Simulation summary

r2SCAN+rVV10 run on fluorinated wurtzite ZnO(10-10), with 11.9 F per nm², ligand transfer F* + BI3 → I* + BFI2, which hands I to a top Zn atom (originally bonded to 4 F and 1 O), 1.34 nm² cell (remark: the product has a lower form; the surface is metastable, as it has a lower form) finished: length of the new I-Zn bond in the product = 2.69 Å